monoclinic VSn<sub>2</sub>O<sub>5</sub> (C2/c) / r2SCAN+U+rVV10 / maximum local moment m<sub>max</sub>: 1.50 Bohr magnetons / magnetic polarization J: 0.00 T / min(E<sub>non</sub>-FM) − E<sub>FM</sub>: -3 meV per magnetic atom
monoclinic SnFe<sub>2</sub>AgC<sub>2</sub>O<sub>4</sub>F<sub>12</sub> (C2/m) / r2SCAN+rVV10 (remark: the magnetic order is undecided) / maximum local moment m<sub>max</sub>: 3.92 Bohr magnetons / magnetic polarization J: 0.33 T
tetragonal AlGa<sub>2</sub>Fe<sub>5</sub> (I4/mmm) / DFT (r2SCAN) / maximum local moment m<sub>max</sub>: 2.74 Bohr magnetons / magnetic polarization J: 1.41 T / absolute spin polarisation at the Fermi level: 39 % / min(E<sub>non</sub>-FM) − E<sub>FM</sub>: 23 meV per magnetic atom
orthorhombic IrPt<sub>2</sub>O<sub>6</sub> (Pbcn) / DFT (r2SCAN) / maximum local moment m<sub>max</sub>: 0.31 Bohr magnetons / magnetic polarization J: 0.00 T / min(E<sub>non</sub>-FM) − E<sub>FM</sub>: -9 meV per magnetic atom
tetragonal Cr<sub>9</sub>Cd<sub>3</sub>S<sub>16</sub> (P-4m2) / DFT (r2SCAN) / maximum local moment m<sub>max</sub>: 3.25 Bohr magnetons / magnetic polarization J: 0.61 T / min(E<sub>non</sub>-FM) − E<sub>FM</sub>: 11.5 meV per magnetic atom
orthorhombic CrBaS<sub>3</sub> (P2<sub>1</sub>2<sub>1</sub>2<sub>1</sub>) / DFT (r2SCAN) (remark: the magnetic order is undecided) / maximum local moment m<sub>max</sub>: 1.90 Bohr magnetons / magnetic polarization J: 0.17 T / min(E<sub>non</sub>-FM) − E<sub>FM</sub>: 1 meV per magnetic atom
orthorhombic NiCu<sub>2</sub>GeS<sub>4</sub> (Fmm2) / DFT (r2SCAN) (remark: the magnetic order is undecided) / maximum local moment m<sub>max</sub>: 1.25 Bohr magnetons / magnetic polarization J: 0.00 T
monoclinic Fe<sub>4</sub>VTi<sub>3</sub>Sb<sub>4</sub> (Pm) / DFT (r2SCAN) / maximum local moment m<sub>max</sub>: 2.65 Bohr magnetons / magnetic polarization J: 0.03 T / absolute spin polarisation at the Fermi level: 11 %
cubic Au<sub>2</sub>MnZr (F-43m) / DFT (r2SCAN) / maximum local moment m<sub>max</sub>: 4.15 Bohr magnetons / magnetic polarization J: 0.00 T / absolute spin polarisation at the Fermi level: 0.00 % / min(E<sub>non</sub>-FM) − E<sub>FM</sub>: -25 meV per magnetic atom
rhombohedral PtBiO<sub>4</sub> (R-3) / r2SCAN+rVV10 (remark: the magnetic order is undecided) / maximum local moment m<sub>max</sub>: 0.25 Bohr magnetons / magnetic polarization J: 0.00 T / absolute spin polarisation at the Fermi level: 8 % / min(E<sub>non</sub>-FM) − E<sub>FM</sub>: -4 meV per magnetic atom
orthorhombic FeBi<sub>3</sub>O<sub>6</sub> (Cmc2<sub>1</sub>) / r2SCAN+U / maximum local moment m<sub>max</sub>: 3.71 Bohr magnetons / magnetic polarization J: 0.00 T / min(E<sub>non</sub>-FM) − E<sub>FM</sub>: -3 meV per magnetic atom
orthorhombic CuAg<sub>2</sub>F<sub>6</sub> (Pnnn) / DFT (r2SCAN) (remark: the magnetic order is undecided) / maximum local moment m<sub>max</sub>: 1.00 Bohr magnetons / magnetic polarization J: 0.10 T
BaNi2Cl6 (P21/m) / r2SCAN+U / maximum local moment m<sub>max</sub>: 1.69 Bohr magnetons / magnetic polarization J: 0.00 T / min(E<sub>non</sub>-FM) − E<sub>FM</sub>: -24 meV per magnetic atom
triclinic VCrF<sub>8</sub> (P1) / r2SCAN+U+rVV10 / maximum local moment m<sub>max</sub>: 2.39 Bohr magnetons / magnetic polarization J: 0.00 T / min(E<sub>non</sub>-FM) − E<sub>FM</sub>: -6 meV per magnetic atom
trigonal Zr<sub>2</sub>CrAsSe<sub>4</sub> (P3m1) / r2SCAN+rVV10 (remark: the magnetic order is undecided) / maximum local moment m<sub>max</sub>: 2.94 Bohr magnetons / magnetic polarization J: 0.18 T / absolute spin polarisation at the Fermi level: 26 % / min(E<sub>non</sub>-FM) − E<sub>FM</sub>: 0.0 meV per magnetic atom
trigonal Be<sub>2</sub>MnZrB<sub>2</sub> (P-3m1) / DFT (r2SCAN) / maximum local moment m<sub>max</sub>: 2.34 Bohr magnetons / magnetic polarization J: 0.44 T / absolute spin polarisation at the Fermi level: 25 % / min(E<sub>non</sub>-FM) − E<sub>FM</sub>: 25 meV per magnetic atom